First-principles data

HSE06 hybrid DFT run on rhombohedral IrPd2Sn4 [#166], (11-20) face, 10.5 Å film finished: WF = 4.6 eV
DFT (PBEsol) run on orthorhombic Pd5SiZn2 [#55], (100) face, 10.7 Å film finished: average DOS within approximately ±0.2 eV of the Fermi level = 0.304 states/eV per atom
r2SCAN meta-GGA run on Y3AuZn2 [P-3m1], (11-20) surface, 10.0 Å film finished: average nearest-neighbor distance = 2.958 angstrom, separation of the film's two opposite outermost atomic planes = 7.641 angstrom, minimum distance between any two atoms = 2.888 angstrom
PET-OMAD-S (machine-learned potential) run on TiWCN [P3], Nb substituting for Ti (site 3 of 3), 1 in 9 finished: substitutional energy = 0.4 eV
r²SCAN+rVV10 run on triclinic O11Sr4Zr4 [#1], Y_Zr defect (site 4 of 4), 1 in 8 finished: net spin magnetic moment per cell = 1 μ_B, largest local spin magnetic moment μ_spin = 0.048 μ_B
r²SCAN+D3(BJ) run on monoclinic Cl2H4O2Sr [#15], Br_Cl defect, 1 in 8 finished: lattice constant a = 11.69 angstrom, b lattice parameter = 6.393 angstrom, lattice constant c = 6.677 angstrom, mean dopant–neighbour distance over the 2 closest atoms = 2.288 angstrom, relative variation of the volume per atom = 1.272 %
PBEsol+DMFT run on ZnV2O4 [I41/amd] (remark: not the ground state) finished: maximum long-time d-shell magnetic moment in the paramagnetic phase = 1.911 μ_B, largest instantaneous d-shell moment m_inst = 2.138 μ_B
r2SCAN meta-GGA run on monoclinic La2PdZn [#11], (010) face, 9.2 Å film finished: WF = 3.0 eV
DFT-LDA run on rhombohedral Cd2Pb2Se5Sn [#166], (11-20) face, 6.3 Å film (remark: doubtful: it includes the strain energy of another functional's geometry) finished: surface formation energy = 0.7 J/m^2
HSE06 hybrid DFT run on rhombohedral Ag2Al7Mg3 [#166] finished: average DOS within approximately ±0.4 eV of the Fermi level = 0.288 states/eV per atom
r²SCAN+SOC run on orthorhombic Cd3Hg3Se8Zn2 [#35], Sb_Se defect (next to 2 Cd, 1 Hg and 1 Zn), 1 in 16 (remark: doubtful: it includes the strain energy of another functional's geometry) finished: substitutional energy = 2.0 eV
rev-vdW-DF2 run on hexagonal zirconium(IV) selenide (ZrSe2) [#186], Sb_Se defect (site 2 of 2), 1 in 16 finished: calculated highest occupied to lowest unoccupied eigenvalue gap = 0.000 eV